Calculations on the reaction SiH3CH3(g) → SiH2CH3* + H* (dissociative adsorption) at the two atoms of one dimer (bare Si and bare Si) on otherwise Cl-covered Si(001)-2×1 (2.36 nm² cell) with rev-vdW-DF2//r2SCAN+rVV10 (remark: not checked against measurements) yield an E<sub>ads</sub> of the unreacted molecule (negative = bound) of -0.74 eV and an E(product) − E(separated reactants) of -2.29 eV.

With ωB97M-V//r2SCAN+rVV10, we obtain for the reaction O-H* + GaMe3 → O-GaMe2* + CH4 (first ligand exchange) on α-cristobalite SiO<sub>2</sub>(101) with 4.9 single Si-OH groups per nm² (1.63 nm² cell) (remark: not checked against measurements) an E<sub>ads</sub> of the unreacted molecule (negative = bound) of -0.79 eV, an E<sub>rxn</sub> (separated products vs. separated reactants) of -1.41 eV, a ΔE<sub>rxn</sub> from the separated reactants to the separated products, at the most favourable site found of -1.75 eV, an energy of reaction from isolated reactants to adsorbed products, before any product desorbs of -1.63 eV and a ΔE<sub>des</sub> of the gaseous product of 0.22 eV.